Calculations on an ordered alloy with Bi substituting for 1 of 16 Mo atoms in molybdenum (Mo) (Im-3m) (neutral Mo15Bi cell of symmetry Pm-3m) with r2SCAN yield a mean lattice parameter ⟨a⟩ (host-cell basis) of 3.180 Å.